DFT results

| Crystal | Symmetry | Functional | Energy above the hull (EAH) [meV atom⁻¹] | Mass density [g/cm^3] | E_form (SOC) [eV/atom] |
|---|---|---|---|---|---|
| Fr1 I3 K2 | P-3m1 | r2SCAN+rVV10 | 27 | 3.93 | -1.671 |